Calculated properties

a learned potential, on slabs that it relaxed and DFT didn't run on Ge1 O6 Sb1 Y1 (P312, No. 149) finished: mean surface energy of the equilibrium shape, from slabs that a learned potential relaxed and DFT didn't = 1.52 J/m², share of the equilibrium shape on its main form of face, from slabs that a learned potential relaxed and DFT didn't = 49 %, flatness of the equilibrium shape, from slabs that a learned potential relaxed and DFT didn't = 1.13, elongation of the equilibrium shape, from slabs that a learned potential relaxed and DFT didn't = 1, sphericity of the equilibrium shape, from slabs that a learned potential relaxed and DFT didn't = 0.94